DFT results

## h-boron nitride (P6_3/mmc), silicon–vacancy complex (Si_B–V_B), -2 charge state, lattice parameters fixed at experimental values
r²SCAN results
remark: such values missed their lab check
initial-state N 1s binding-energy shift from the perfect crystal (one atom 0.8 Å from the defect's centre): -2.61 eV
initial-state N 1s binding-energy shift from the perfect crystal (one atom 2.3 Å from the defect's centre): -4.43 eV
initial-state N 1s binding-energy shift from the perfect crystal (one atom 2.4 Å from the defect's centre): -1.73 eV
initial-state N 1s binding-energy shift from the perfect crystal (one atom 2.6 Å from the defect's centre): -1.24 eV
initial-state N 1s binding-energy shift from the perfect crystal (one atom 2.7 Å from the defect's centre): -0.31 eV
initial-state N 1s binding-energy shift from the perfect crystal (one atom 2.8 Å from the defect's centre, the lower in value of 2 sorts there): -1.57 eV

## β-silicon nitride, silicon–titanium complex (Si_N–Ti_Si), charge state +1, at the N site with 3 Si neighbors at 1.73 Å
r²SCAN results
remark: such values missed their lab check
initial-state N 1s binding-energy shift from the perfect crystal (one atom 3.4 Å from the defect's centre, the higher in value of 2 sorts there): 1.11 eV
initial-state N 1s binding-energy shift from the perfect crystal (one atom 3.6 Å from the defect's centre): 0.41 eV
initial-state N 1s binding-energy shift from the perfect crystal (one atom 4.0 Å from the defect's centre): 0.42 eV

## hexagonal gallium nitride, aluminum–magnesium complex (Al_Ga–Mg_Ga), in the q = -1 charge state
r²SCAN results
remark: such values missed their lab check
initial-state N 1s binding-energy shift from the perfect crystal (one atom 1.1 Å from the defect's centre): -1.38 eV
initial-state N 1s binding-energy shift from the perfect crystal (mean over 2 atoms 2.5 Å from the defect's centre): -0.54 eV
initial-state N 1s binding-energy shift from the perfect crystal (mean over 2 atoms 2.6 Å from the defect's centre): -1.14 eV
initial-state N 1s binding-energy shift from the perfect crystal (one atom 3.3 Å from the defect's centre): -0.53 eV
initial-state N 1s binding-energy shift from the perfect crystal (one atom 3.5 Å from the defect's centre): -1.12 eV

## wurtzite AlN (P63mc), Ga on Al's site next to interstitial N, charge +3
r²SCAN results
remark: such values missed their lab check
initial-state N 1s binding-energy shift from the perfect crystal (one atom 1.2 Å from the defect's centre): 7.66 eV
initial-state N 1s binding-energy shift from the perfect crystal (one atom 1.6 Å from the defect's centre): 7.49 eV
initial-state N 1s binding-energy shift from the perfect crystal (one atom 2.0 Å from the defect's centre): 1.98 eV
initial-state N 1s binding-energy shift from the perfect crystal (one atom 2.4 Å from the defect's centre): 1.90 eV
initial-state N 1s binding-energy shift from the perfect crystal (one atom 2.5 Å from the defect's centre): 1.98 eV
initial-state N 1s binding-energy shift from the perfect crystal (one atom 2.8 Å from the defect's centre): 1.56 eV